Calculations on cubic ordered Sn0.125Ge0.875 (P-43m) with the RPA on formation and cohesion (on r2SCAN's orbitals) yield an E_coh (RPA) of 3.76 eV per atom.